{"compound": "thermal ALD of NiSi2 on Si-terminated NiSi2(111) from NiCl2, then SiH3N(CH3)2", "system": "doses: 10 Pa for 2 s then 100 Pa for 10 s, with 5 s purges", "method": "a mean-field microkinetic model on rev-vdW-DF2 (worse than guessing on published processes)", "remark": "this model missed its lab check; growth from the precursor alone may be false; some by-products' volatility is assumed; saturation is unsure, as dense layers rebuild the surface; unlimited, CVD-like growth from an endless supply of gas, with solid NiCl2 favoured; the amount may depend on the film's assumed reach", "net Ni growth per cycle (300 °C) [atoms/nm²]": 30, "net Si growth per cycle (300 °C) [atoms/nm²]": 60}
{"compound": "gold dialuminide", "space_group": "Fm-3m", "system": "Cl bound to the Al vacancy", "method": "r²SCAN", "remark": "not checked against measurements", "log10 of the vacancies per host atom needed to trap half of the Cl (100 °C)": -30.1, "log10 of the vacancies per host atom needed to trap half of the Cl (400 °C)": -16.5, "log10 of the vacancies per host atom needed to trap half of the Cl (800 °C)": -10.1}
{"compound": "pristine NiAl(110)", "system": "surface Ni atom (bonded to 6 Al and 4 Ni, and to C of the adsorbate; level with the adsorbate-free surface's top heavy atom) beside reacted Ni(CO)4 (split into C3NiO3 (on Al and Ni) and CO (on Ni)), adsorbed at an areal density of 1.08/nm²", "method": "PBEsol ΔSCF on r²SCAN+rVV10 geometries", "remark": "its lab check passed, but had no case like this; other products may be lower", "core-level Ni 2p3/2 binding energy (from the Fermi level, calibrated to one measured line) [eV]": 853.70, "core-level Ni 2p3/2 binding-energy shift (relative to the substrate's own line) [eV]": 0.83}
{"compound": "W4 cluster on Mo(110)", "system": "lowest in energy among the heaped or upright isomers", "method": "r²SCAN+rVV10", "shortest W-W distance within the cluster [Å]": 2.39, "shortest distance to a surface Mo atom [Å]": 2.50, "net Bader charge on the cluster [e]": -0.04, "net Hirshfeld spin moment on the cluster [μB]": 0.0, "adhesion energy against the free cluster frozen in this shape (positive if bound) [eV]": 14.86}
{"compound": "the aqueous equilibrium [RuF4(H2O)2]⁻ ⇌ [RuF4(OH)(H2O)]²⁻ + H⁺", "method": "ωB97M-V/SMD//B3LYP-D4 with no outer waters and a literature proton hydration energy", "remark": "this method missed its lab check; the method's mean absolute error on like measurements is 4.1 log units", "pKa at 25 °C": 9.9, "standard Gibbs energy of reaction at 25 °C [kJ/mol]": 56.6}
{"compound": "near-interface oxygen vacancy in a-Al2O3/a-SiO2", "system": "5.4 Å from interface 2 in a-Al2O3, coordinated by 2 Al", "method": "HSE06", "remark": "one site in one model", "net spin moment (charge state +2) [μB]": 0.00, "shortest distance across the vacancy, Al-Al (charge state +2) [Å]": 4.60}
{"compound": "HfSi(210) surface reaction CH3NH2* → CH3NH* + H* (Si-terminated slab, cell edges b < c < a)", "method": "optB88-vdW//rev-vdW-DF2", "remark": "the same calculation in rev-vdW-DF2 missed its lab check", "activation barrier from the adsorbed reactant [eV]": 1.16, "energy of the transition state relative to the gas-phase reactant [eV]": -0.37}
{"compound": "In-Ga-Zn oxide (amorphous, 3:2:1 metal atomic ratio)", "system": "O atom (bonded to 2 In and 1 Zn at 1.90 to 2.08 Å), defect-free quenched configuration #1", "method": "r²SCAN with semicore states", "remark": "such values missed their lab check; a learned potential made the glass", "quadrupole coupling C_Q of ¹⁷O [MHz]": 4.58}